DFT results

formula, case, method, remark, "energy of molecular adsorption, with negative values meaning bound [eV]"
clean (111) surface of copper, "hexanethiol adsorbed, slab cell with a surface area of 0.88 nm²", optB88-vdW//r2SCAN+rVV10, not checked against measurements; crowded by its periodic images, -1.22